{"compound": "bixbyite In2O3", "space_group": "Ia-3", "system": "Y on In's site, in its lowest form at each charge", "method": "HSE06", "remark": "not checked against measurements", "relaxation volume of the defect with charge 0 [Å³]": 4.6, "minimum dE_f/dε over defect orientations for biaxial tensile strain in the (001) plane, charge state 0 [meV/%]": -57, "largest (most positive or least negative) strain derivative of the formation energy among defect orientations, (001) biaxial tension, q = 0 [meV/%]": -45, "strain sensitivity of the defect formation energy under [110] uniaxial tensile stress, signed minimum over orientations (q = 0) [meV/%]": -32, "strain derivative of the defect formation energy for uniaxial stress along [110] (tensile strain positive), charge state 0, maximum over defect orientations [meV/%]": 2}
{"compound": "monoclinic Ga2O3", "system": "P interstitial defect, in the lowest-energy configuration along its migration path", "method": "r2SCAN", "remark": "not checked against measurements", "defect relaxation volume in charge state +3 at EF = E_VBM [Å³]": 22.0, "charge-state +3 relaxation volume, Fermi level pinned to the conduction band edge [Å³]": 43.6}
{"compound": "4H-SiC", "space_group": "P6_3mc, hexagonal", "system": "Zr substituting for Si, lowest formation energy configuration for each q", "method": "HSE06", "remark": "not checked against measurements", "relaxation volume of the defect with charge 0 [Å³]": 10.6, "formation energy sensitivity to equibiaxial tensile strain in the (001) plane for the defect with charge 0, ∂E_form/∂ε [meV/%]": -326, "∂E_form/∂ε for [100] uniaxial loading with free lateral relaxation, tensile strain positive, charge 0 [meV/%]": -129}
{"compound": "β-Si3N4", "space_group": "P6_3/m, hexagonal", "system": "Ti interstitial defect, in the lowest-energy configuration along its migration path", "method": "HSE06", "remark": "not checked against measurements", "defect relaxation volume in charge state +2 at EF = E_VBM [Å³]": 2.8, "charge-state +2 relaxation volume, Fermi level pinned to the conduction band edge [Å³]": 7.2}
{"compound": "Pt", "space_group": "Fm-3m, cubic", "system": "Pt vacancy at the (111) intrinsic stacking fault", "method": "r2SCAN", "V_rel (far from the fault) [Å³]": -6.8}
{"compound": "CoSi2", "space_group": "Fm-3m, cubic", "system": "Sn substituting for Co", "method": "r2SCAN", "relaxation volume in a 192-site supercell [Å³]": 20.4, "minimum interatomic distance between the defect atom and Si [angstrom]": 2.62, "net atomic charge of the Sn defect atom from Bader analysis [e]": -0.29}
{"compound": "B1 ZrN", "system": "Sc substituting for Zr", "method": "r2SCAN", "remark": "not checked against measurements", "trace of the relaxation volume tensor [Å³]": -1.4, "dE_f/dε for biaxial strain in the (001) plane, tension positive [meV/%]": 37, "slope of defect formation energy vs. axial tensile strain, uniaxial stress in the [100] direction [meV/%]": 15}
{"compound": "C", "space_group": "Fd-3m", "system": "Al on C's site next to B on C's site, in its lowest form at each charge", "method": "r2SCAN", "relaxation volume of the defect with charge 0 [Å³]": 11.0, "formation energy sensitivity to equibiaxial tensile strain in the (001) plane for the defect with charge 0, ∂E_form/∂ε [meV/%]": -551, "strain sensitivity of the defect formation energy under [110] uniaxial tensile stress, signed minimum over orientations (q = 0) [meV/%]": -333, "strain derivative of the defect formation energy for uniaxial stress along [110] (tensile strain positive), charge state 0, maximum over defect orientations [meV/%]": -211}
{"compound": "AlN", "system": "complex of Ca substituting for Al and an Al monovacancy, in the lowest-energy configuration along its migration path", "method": "r2SCAN", "remark": "the pair may not be bound; not checked against measurements", "defect relaxation volume in charge state -4 at EF = E_VBM [Å³]": 19.0, "charge-state -4 relaxation volume, Fermi level pinned to the conduction band edge [Å³]": -8.0}
{"compound": "MgO", "system": "Li substituting for Mg, lowest formation energy configuration for each q", "method": "DD-r2SCAN", "remark": "not checked against measurements", "defect relaxation volume in charge state -1 at EF = E_VBM [Å³]": 0.3, "charge-state -1 relaxation volume, Fermi level pinned to the conduction band edge [Å³]": -10.1, "strain derivative of the defect formation energy, dE_f/dε, for biaxial tension in the (001) plane, q = -1, EF at the VBM [meV/%]": -5, "linear coefficient of E_f(ε) for uniaxial stress in the [110] direction, ε > 0 in tension, charge state -1, εF at the VBM [meV/%]": -2}
{"compound": "Mo3Si", "space_group": "Pm-3n, cubic", "system": "Ge substituting for Mo", "method": "r2SCAN", "relaxation volume in a 216-site supercell [Å³]": 1.5, "minimum interatomic distance between the defect atom and Mo [angstrom]": 2.40, "net atomic charge of the Ge defect atom from Bader analysis [e]": -0.12}
{"compound": "HfAl3", "space_group": "I4/mmm, tetragonal", "system": "O interstitial defect, D0_22 structure", "method": "r2SCAN", "remark": "another form has nearly the same energy", "relaxation volume in a 256-site supercell [Å³]": 10.4, "minimum interatomic distance between the defect atom and Al [angstrom]": 1.79, "net atomic charge of the O defect atom from Bader analysis [e]": -1.75}
{"compound": "CsCl-type AlRu", "system": "Pt substituting for Ru", "method": "r2SCAN", "remark": "not checked against measurements", "trace of the relaxation volume tensor [Å³]": 1.0, "dE_f/dε for biaxial strain in the (001) plane, tension positive [meV/%]": -14, "slope of defect formation energy vs. axial tensile strain, uniaxial stress in the [100] direction [meV/%]": -5}
{"compound": "zinc-blende Si0.5Ge0.5", "system": "Mn substituting for Si, ordered alloy, lowest-energy configuration for each charge state", "method": "DD-r2SCAN", "remark": "not checked against measurements", "defect relaxation volume in charge state -1 at EF = E_VBM [Å³]": 5.9, "charge-state -1 relaxation volume, Fermi level pinned to the conduction band edge [Å³]": 8.6, "strain derivative of the defect formation energy, dE_f/dε, for biaxial tension in the (001) plane, q = -1, EF at the VBM [meV/%]": -42, "dE_f/dε for uniaxial stress ∥ [110] (ε > 0 in tension, q = -1, EF = E_VBM, min. over orientations) [meV/%]": -20, "upper limit over orientations of the formation energy vs. tensile strain slope, uniaxial stress along [110], charge -1, Fermi energy at the valence band edge [meV/%]": -20}
{"compound": "α-Ti", "space_group": "P63/mmc", "system": "Zr on Ti's site next to a vacancy of Ti, in the lowest form on its migration path", "method": "RPBE", "remark": "a rival form or path lies close; the same calculation in PBEsol missed its lab check", "trace of the relaxation volume tensor [Å³]": -1.0}
{"compound": "TiSi2", "space_group": "Fddd", "system": "V on Si's site, with a the shortest axis and c the longest", "method": "r2SCAN", "relaxation volume in a 192-site supercell [Å³]": 3.1, "minimum interatomic distance between the defect atom and Ti [angstrom]": 2.56, "V defect-atom offset from the site center, Δr [angstrom]": 0.23, "net atomic charge of the V defect atom from Bader analysis [e]": 0.52}